DFT results

[rev-vdW-DF2] the reaction Al(C2H5)F* → AlF* + C2H5* on Al/Co-terminated CoAl(110): stretched Al-C bond length in the TS geometry (bond breaking) = 2.39 Å, abs(ν_imag) at the TS, rigid slab = 80 cm^-1, q_Bader(ads) at the TS = 0.50 e, ZPE(TS) − ZPE(reactant state) = -0.02 eV
[r2SCAN+rVV10//rev-vdW-DF2] reaction Zn(dmap)* → Zn* + dmap* on Cu(111), dmap: 1-dimethylamino-2-propoxide (remark: the same calculation in rev-vdW-DF2 missed its lab check): transition-state energy relative to the adsorbed reactant = 0.77 eV
[RPBE-D3//r2SCAN+rVV10] SiCl4 adsorbate on a hydroxylated Y2O3(111) surface (bixbyite structure) with a bridging OH coverage of 3.1 per nm², coverage 0.52 per nm², intact (remark: not checked against measurements; at best metastable, as a reacted form is lower in r2SCAN+rVV10): E_slab+ads − E_slab − E_ads,free = -1.63 eV
[harmonic transition-state theory on RPBE//rev-vdW-DF2] the reaction Al(C2H5)Cl2* → Al(C2H5)Cl* + Cl* on Al-terminated Al3Ti(110): log₁₀ of the forward rate constant k_f (s⁻¹) at 200 °C = 11.0, log₁₀ of the forward rate constant k_f (s⁻¹) at 300 °C = 11.3, log₁₀ of the forward rate constant k_f (s⁻¹) at 400 °C = 11.5, log10(k_rev/s⁻¹) at 300 °C, per site at unit coverages = 11.8, log10 of the fraction of gas-phase collisions with the surface that lead to reaction at 300 °C = -0.1
[one-shot HSE06 on r2SCAN+rVV10 orbitals and geometries] (10-10)-cut slab of B4 (wurtzite, P63mc) GaN with 6 cationic layers and vacuum on both sides, 2×1 cell, with 1 H2O taken up on each face per 33 Å² cell (remark: the same calculation in r2SCAN+rVV10 missed its lab check): surface formation energy (mean of both faces, relative to the crystal and free H2O at 0 K) = 0.65 J/m^2, total-energy change on adsorption per H2O added to the pristine slab (negative if stabilizing) = -2.352 eV
[PBEsol on r2SCAN geometries] an extra Mo atom in amorphous Zr2Al2O7, charge +2, Fermi level at mid-gap, mean over cells' lowest sites (remark: not checked against measurements; a learned potential made the glass): insertion energy relative to bulk Mo = 1.67 eV, dissolution energy with respect to a free Mo atom = -5.45 eV
[r2SCAN+rVV10] NH2/NH-terminated β-Si3N4(0001) (6.0 NH2/nm², 6.0 NH/nm²), etch step (*N)2(*NH)SnF + HF(g) + H2O(g) → (*N)2SnF2···*NH2 + H2O(g) (HF adding across the Sn-N back bond (to *NH), with H2O as the proton's relay; Sn in place of the reacting Si atom), 1.50 nm² cell: E_HOMO − E_vac of the slab before reaction = -4.54 eV, energy of the lowest unoccupied state of the initial slab, referenced to vacuum = -0.92 eV, transition-state shift in the cell's outward dipole moment, referenced to the surface before the step = -0.18 e Å
[optB88-vdW//rev-vdW-DF2] elementary step CF4* + * → CF3* + F* on Rh(111) (remark: not checked against measurements): ΔE_rxn (species adsorbed separately) = -0.21 eV
[r2SCAN-D4//PBE0-D3(BJ)] gas-phase reaction Y(OEt)3 → YH(OEt)2 + MeCHO (remark: not checked against measurements): heat of reaction at 298 K (ΔH, negative if exothermic) = 245.1 kJ/mol
[scalar-relativistic r2SCAN] pair of neutral Si atoms in vacuum, lowest electronic state found, spin-unrestricted: ⟨S²⟩(R = 1.5 Å) = 0.00, ⟨S²⟩(R = 1.6 Å) = 0.00, ⟨S²⟩(R = 1.8 Å) = 2.01, ⟨S²⟩(R = 2 Å) = 2.01
[r2SCAN+rVV10] MeSH adsorbed on Ru(0001), with a full layer of H in fcc hollows, coverage 0.99 per nm², intact: adsorbate net charge from Bader analysis = 0.16 e, work function change upon adsorption = -0.89 eV
[transition-state theory on rev-vdW-DF2//r2SCAN+rVV10] pristine TiN(100), reaction [C6H4N3]* + Ru(EtCp)2 → EtCp* + [C6H4N3]Ru(EtCp)* (Ru(EtCp)2 = bis(ethylcyclopentadienyl)ruthenium) at a full inhibitor layer of benzotriazole (bound by benzotriazole → C6H4N3* + ½ H2; 5.0 per nm²), 1.78 nm² cell, gas at 10 Pa (remark: not checked against measurements; a surface atom is drawn up, over an unknown barrier; from a constrained structure, not a true saddle; its electronic state is in doubt; with estimated vibrations): decadic logarithm of the rate coefficient in s⁻¹ for reaction out of the adsorbed state at 250 °C = -111.2
[scalar-relativistic CCSD(T)] pair of neutral Ne and Al atoms in vacuum, lowest electronic state found, classical scattering by the repulsive part of the potential, by centre-of-mass energy (remark: not checked against measurements): σ_MT(E = 100 eV) = 2.22 Å², σ_MT(E = 300 eV) = 1.23 Å², σ_MT(E = 1000 eV) = 0.492 Å², σ_MT(E = 3000 eV) = 0.196 Å²
[ωB97M-V//r2SCAN+rVV10] (0001) LaF3, reaction La* + 3 F* + 3 HCl(g) → La vacancy + LaCl3(g) + 3 HF(g) at a top La atom (originally bonded to 9 F), 1.33 nm² cell (remark: r2SCAN+rVV10 missed its lab check on which materials etch): energy of the overall reaction per atom removed = 6.64 eV
[r2SCAN+rVV10] bare molybdenum(110), reaction Mo(CO)6 → Mo(CO)5* + CO* at a full inhibitor layer of hexanethiol (bound by HexSH → C6H13* + S* + ½ H2; 2.6 per nm²), 1.54 nm² cell (remark: not checked against measurements; other bonds change too; the inhibitors move aside, over an unknown barrier): reaction energy from the separated reactants to the adsorbed products = -1.51 eV
[HSE06 on r2SCAN geometries] non-crystalline InGaZnO4, O atom (bonded to 1 In, 1 Ga and 1 Zn; 2.87 Å from the defect) at an O vacancy (charge +2; the missing O was bonded to 3 In and 1 Ga; nearest metals In at 2.2 Å, Ga at 2.4 Å, In at 2.4 Å, In at 2.6 Å and Ga at 3.4 Å) (remark: such values missed their lab check; a learned potential made the glass): ¹⁷O quadrupole coupling constant (C_Q) = 5.79 MHz
[r²SCAN] B4C [Cm], interstitial Ti: Bader charge on Ti for defect charge state q = +4 = 1.72 e, Bader charge on Ti for defect charge state q = +3 = 1.53 e, Bader charge on Ti for defect charge state q = +2 = 1.62 e, Bader charge on Ti for defect charge state q = +1 = 1.48 e, Bader charge on Ti for defect charge state q = -1 = 1.34 e, Bader charge on Ti for defect charge state q = -2 = 1.37 e
[r2SCAN+rVV10] polar orthorhombic (Pca21) HfO2 with Al on 6.25% of the cation sites and compensating vacancies on 1.56% of the O sites, with the dopants filling adjacent cation planes in turn, normal to the polar phase's c axis, stress-free, Hf30Al2O63 cell, single domain, axis 1 the long one and 3 along the polarization as counted from fluorite: clamped-ion piezoelectric coefficient e33 = 0.58 C m⁻², e33^int = -1.99 C m⁻², clamped-ion elastic constant C33 = 456 GPa
[HSE06] an O vacancy near the interface of amorphous Al2O3 on amorphous InGaZnO4, 0.6 Å into the amorphous Al2O3 from interface 1, at a site bonded to 3 Al, Fermi level at the VBM of amorphous InGaZnO4, against O2 molecules (remark: one site in one model; not checked against measurements): formation energy of the defect with charge q = 0 = 6.50 eV
[r²SCAN] one H sitting in an O vacancy of amorphous In-Zn oxide having In:Zn = 1:3 (remark: a learned potential made the glass; not checked against measurements; leaves out levels buried in the valence band; some of its traps are shallow in r2SCAN, and may ionise in a larger cell): standard deviation across sites of the occupied Kohn–Sham defect state energy, in the -1 charge state = 0.22 eV
[DD-RSH-CAM] ferroelectric lithium tantalate [R3c, No. 161], Mg incorporated on the Ta sublattice (Mg(Ta)) (remark: this charge state isn't settled): d_NN(Mg–O) at q = -3 = 2.05 Å, magnesium displacement from the lattice site in the -3 charge state = 0.10 Å
[r2SCAN+rVV10] 2H-tungsten disulfide, Fe incorporated on the W sublattice (Fe(W)): number of unpaired electrons in the +1 charge state = 1, number of unpaired electrons in the 0 charge state = 2, number of unpaired electrons in the -1 charge state = 3, number of unpaired electrons in the -2 charge state = 4, number of unpaired electrons in the -3 charge state = 5, Fe site-projected magnetic moment inside the PAW augmentation sphere, defect charge +1 = 0.82 Bohr magnetons
[r²SCAN] a-InGaZnO (In:Ga:Zn = 1:3:2), O atom (bonded to 2 Ga and 2 Zn; 2.98 Å from the defect) at an O vacancy holding one H (charge -1; as H on metal; the missing O was bonded to 1 In and 3 Ga; nearest metals Ga at 1.8 Å, Ga at 2.2 Å, In at 2.2 Å, Ga at 2.4 Å and Ga at 3.0 Å) (remark: not checked against measurements; a learned potential made the glass; metals trap two of the electrons, and in HSE06 such forms are almost never as stable as charge +1; includes a lasting rearrangement of the glass; without the cell's charged background, about 0.2 eV higher per unit of positive charge; with the core hole its sign may differ): initial-state oxygen 1s core-electron binding energy minus its mean value in the film without defects = 0.82 eV, O 1s binding energy shift in the initial-state approximation, relative to the same atom without the defect = 0.05 eV
[r2SCAN on r2SCAN+rVV10 geometries] hydroxylated (-111) surface of monoclinic HfO2 with 2.3 terminal and 2.3 bridging OH groups per nm², surface O atom (bonded to H, O and Hf; donating an H bond to F; 0.1 Å below the adsorbate-free surface's top heavy atom) beside reacted F2 (split into 2 × F (on Hf)), coverage 0.76 per nm² (remark: other products may be lower): ground-state QTAIM charge of O = -0.73 e